compound & space group & theory & remark & enthalpy of mixing ΔH$_{mix}$ from the P2/m end members GaAl$_{3}$As$_{4}$ and GaIn$_{3}$As$_{4}$ [meV atom⁻¹] \\
\hline
GaAlIn2As4 & P2/m & r²SCAN & doubtful: the cell and its end members may not have kept one structure & 27.25 \\